Computed values

CaMgSe2 [No. 12]; r2SCAN (remark: doubtful: the cell and its end members may not have kept one structure); ΔE_mix vs. P63mc MgSe and P63mc CaSe: 47.97 meV per atom